formula & symmetry & system & theory & result \\
\hline
ZnCdMg₁₄O₁₆ (010) surface & Pmmm & Mg₄O₄-terminated, with Mg₃ZnO₄ beneath, from the bulk band edges & r2SCAN & ionization energy 3.97 eV \\
Sr2Sn & Pnma & (001) surface, ending in Sr over Sn, from the bulk band edges & HSE06 & ionization energy 2.58 eV \\
AlSb0.891As0.109 & F-43m & random alloy & HSE06 & calculated E_gap 1.74 eV \\
CdSb₂ (110) surface & Pna2₁ & Cd-terminated, with CdSb₂ beneath, from the bulk band edges & r2SCAN+rVV10 & E_vac − E_CBM 3.52 eV \\